Calculated properties

Compound & System & Functional & Remark & Result \\
\hline
Co(0001) (clean surface) & surface Co atom (bonded to 9 Co, and to Cl of the adsorbate; 0.1 Å above the adsorbate-free surface's top heavy atom; one of 2 alike) beside intact adsorbed MoO2Cl2, surface coverage 1.19 nm⁻² & PBEsol ΔSCF on r2SCAN+rVV10 geometries & its lab check passed, but had no case like this; partly dissociated, with a bond stretched by over 18%; at best metastable, as a reacted form is lower; about the mean of a spin-split line & core-level Co 2p3/2 binding-energy shift (relative to the substrate's own line) -0.22 eV \\
gas-phase H-loss channel [GeH(OH)$_{3}$]⁺ → [Ge(OH)$_{3}$]⁺ + H & - & ωB97M-V//ωB97X-D3(BJ) & not checked against measurements & dissociation energy at 0 K 0.46 eV \\
the gas-phase reaction TiH3 → TiH2 + H & - & a collision-limit estimate on CCSD(T)//PBE0-D3(BJ) & not checked against measurements & log10 of an upper bound on the high-pressure rate constant in s⁻¹ (200 °C) -12.6; log10 of an upper bound on the high-pressure rate constant in s⁻¹ (300 °C) -7.5; log10 of an upper bound on the high-pressure rate constant in s⁻¹ (400 °C) -4.0 \\
4H-SiC & phosphorus replacing silicon adjacent to a carbon interstitial (P$_\text{Si}$–C$_\text{i}$), 4H polytype, charge -1, on the Si site with 4 C at 1.89 to 1.90 Å, atom: C with 1 C at 1.46 Å, 1 P at 1.62 Å and 2 Si at 1.93 to 2.08 Å, part of the defect & HSE06 ΔSCF on r2SCAN geometries & such values missed their lab check & core-level C 1s binding-energy shift (relative to the mean over C's sites in the perfect crystal) -1.63 eV \\
PSG with a cation fraction P/(P + Si) of 1/9 (model Si$_{32}$P$_{4}$O$_{74}$) & one N2 molecule, passing through a ring of 9 Si and 9 O at one periodic cell's bottleneck, centred 1.45 Å from the nearest atom of the undisturbed structure, closest contact 2.60 Å between N of the gas and O of the glass & r2SCAN+rVV10 & the glass is a bond-switching model & length of the hop over the barrier 3.5 Å; largest net move of an atom of the glass in the hop over the barrier 0.8 Å; barrier of that single hop from its shallower side (at coarser settings) 0.17 eV; barrier of that single hop from its deeper side (at coarser settings) 0.22 eV \\
Au & migration of the Ru$_\text{Au}$–V$_\text{Au}$ pair, path: the lowest for long-range travel & RPBE & a rival form or path lies close; the same calculation in PBEsol missed its lab check & migration volume (positive if pressure raises the barrier) 5.6 Å³; slope of the migration barrier with tensile biaxial strain in the (111) plane (minimum over orientations) -27 meV/%; slope of the migration barrier with tensile biaxial strain in the (111) plane (maximum over orientations) -21 meV/%; slope of the migration barrier with tensile strain under uniaxial stress along [100] (minimum over orientations) -58 meV/%; slope of the migration barrier with tensile strain under uniaxial stress along [100] (maximum over orientations) 24 meV/% \\
O$_{2}$ as a molecular interstitial in an amorphous oxide with cation composition In:Zn = 1:1 & void-adjacent site where it sits as triplet O$_{2}$ in charge state 0, neither O bonded to a metal & DD-PBE0 & a learned potential made the glass; not checked against measurements, and a related check on crystals missed; one site in one model & effective correlation energy U -0.23 eV \\
the gas-phase dissociative electron attachment e⁻ + EtCOMe → CH3CO + C2H5⁻ & parent molecule: 2-butanone & PBE0-D3(BJ)//ωB97X-D3(BJ) & not checked against measurements & thermochemical threshold energy at 0 K 3.82 eV \\
P42/nmc-phase ZrO$_{2}$ with 1.56% O-site vacancies left uncompensated & coherent with the polar phase's (111) plane at +2% biaxial strain, in its own energetically preferred orientation, Zr$_{32}$O$_{63}$ simulation cell & DFT-PBEsol & not checked against measurements & mean optical permittivity 5.76 \\
free-standing ZrO$_{2}$ slab (parent phase: polar orthorhombic Pca21, orientation: (111), cation layers: 2) & polarized along c, with F⁻ adsorbates on the positive surface and fluorine substituted for oxygen on the negative, each at a coverage of 1 per 46 Å² & r2SCAN+rVV10 & not checked against measurements & effective coordination number in cation layer 1 (counted from the polarization's positive face) 5.7; effective coordination number in cation layer 2 (counted from the polarization's positive face) 5.8 \\
bare Mo(110) slab & reaction Mo(CO)6 → Mo(CO)5* + CO* at a full inhibitor layer of butanethiol (bound by BuSH → C4H9S* + ½ H2; 5.9 per nm²), 1.54 nm² surface unit cell, gas-phase pressure of 10 Pa & transition-state theory on r2SCAN+rVV10 & not checked against measurements; a higher saddle may lie on the way; from a constrained structure, not a true saddle; other bonds change too; the inhibitors move aside, over an unknown barrier; the top may be a constrained point on the way into the layer; with estimated vibrations & log10 of the net rate per site in s⁻¹, ignoring competing reactions (150 °C) -17.6; log10 of the net rate per site in s⁻¹, ignoring competing reactions (250 °C) -14.7; log10 of the net rate per site in s⁻¹, ignoring competing reactions (350 °C) -12.7 \\
gaseous SiMe3(OMe) & name: methoxytrimethylsilane & ωB97X-D3(BJ) & - & Hirshfeld charge on the Si atom 0.44 e; least positive Hirshfeld charge on one methyl ligand -0.10 e; most positive Hirshfeld charge on one methyl ligand -0.08 e; Hirshfeld charge on the methoxo ligand -0.17 e \\